Task: estimate the ωB97X-D3(BJ) result for gaseous VH4⁺ (triplet, rearranged, cation of: vanadium tetrahydride).
Answer: net atomic charge of vanadium in the Hirshfeld scheme 0.80 e, Hirshfeld (stockholder) charge of each H atom 0.05 e, unpaired spin population on vanadium from Hirshfeld analysis 1.99 and Hirshfeld spin population per H atom 0.00

Task: estimate the rev-vdW-DF2 result for the dissociation step Al(C5H7O2)* → Al* + C5H7O2* (C5H7O2 = acetylacetonate) on Mo(111) (acac: acetylacetonate) (remark: this method puts whole depositions too far uphill).
Answer: energy of reaction with all species adsorbed separately -0.10 eV

Q: What does PBEsol ΔSCF on r2SCAN+rVV10 geometries give for a C atom (in C6H6N; bonded to H and 2 C; one of 5 alike) of the adsorbed product of the step OH* + aniline → NHPh* + H2O on a-SiO2 with OH coverage of 4.1 nm⁻² (areal coverage of 0.69 per square nanometer) (remark: not checked against measurements; one small patch, and a learned potential made the glass; the surface is metastable, as it has a lower form; the product may have lower forms)?
A: The core-level C 1s binding-energy shift (relative to C bonded to H and 2 C in gaseous aniline, 1.39 and 1.40 Å from its heavy neighbours) is 0.02 eV.

Task: estimate the HSE06 on r2SCAN geometries result for In2O3 (Ia-3) with W on 6.25% of the In sites (1.9×10²¹ cm⁻³) (periodic array of neutral dopants, site beside 6 O, at the undoped r2SCAN lattice, site symmetry 2, no spin-orbit coupling) (remark: this method missed its lab check; another form is close in energy, and other methods may prefer it).
Answer: calculated band gap change of the undoped host at the same electron concentration in a jellium background -0.203 eV, blue shift of the absorption edge of the undoped host at the same electron concentration in jellium 1.597 eV, m*_opt (undoped host + jellium, same electron concentration) 0.428 m₀ and Drude plasma frequency of the pristine host with the same electron concentration and a uniform compensating background 2.48 eV